Computed values

Q: What does DFT (PBEsol) give for AlGa3In2P4Sb2 (space group Cm)?
A: The energy of mixing from In5AlP4Sb2 and Ga5AlP4Sb2 in the Cm structure is 9.504 meV/atom.